DFT results

compound  space group  functional  N(E) within ~0.4 eV of E_F [states/eV per atom]  mixing enthalpy with respect to P4/mmm SrCuO2 and P4/mmm CaCuO2 [meV atom⁻¹]
SrCa2Cu3O6  C2/m  GAM  0.263  7.801